crystal & system & method & remark & result \\
\hline
Si-doped Ge (Fd-3m, 3.12 at.% substitutional Si, 1.4×10²¹ cm⁻³) & periodic dopant array, charge state q = 0, cell fixed to the undoped r2SCAN lattice, local symmetry -43m & DFT (r2SCAN) & not checked against measurements & average distance from Si to its nearest neighbors 2.420 Å; off-centre displacement of silicon 0.00 Å; mean undoped-host bond length at the substitution site 2.458 Å \\
Si-doped InP (F-43m, 6.1×10²⁰ cm⁻³, 3.12% of P sites substituted) & ordered neutral dopants, undoped-host lattice (r2SCAN+rVV10), site sym. -43m & DFT (r2SCAN) & not checked against measurements & average distance from Si to its nearest neighbors 2.538 Å; off-centre displacement of silicon 0.00 Å; mean undoped-host bond length at the substitution site 2.549 Å \\
GaN (P63mc) with Si on 2.08% of the Ga sites (9.2×10²⁰ cm⁻³) & periodic array of neutral dopants, at the undoped r2SCAN lattice, site symmetry 3m & DFT (r2SCAN) & not checked against measurements & average distance from Si to its nearest neighbors 1.780 Å; minimum nearest-neighbour distance of Si 1.778 Å; longest bond length around Si 1.784 Å; off-centre displacement of silicon 0.00 Å; mean undoped-host bond length at the substitution site 1.948 Å \\
β-Ga$_2$O$_3$ (space group C2/m) doped with 1.6×10²¹ cm⁻³ Si (4.17% substitution on the Ga sublattice) & periodic array of neutral dopants, site beside 4 O, at the undoped r2SCAN lattice, site symmetry m & DFT (r2SCAN) & not checked against measurements & average distance from Si to its nearest neighbors 1.656 Å; minimum nearest-neighbour distance of Si 1.650 Å; longest bond length around Si 1.661 Å; off-centre displacement of silicon 0.02 Å; mean undoped-host bond length at the substitution site 1.847 Å; direction-averaged linear strain of the lattice at zero stress 0.110 % \\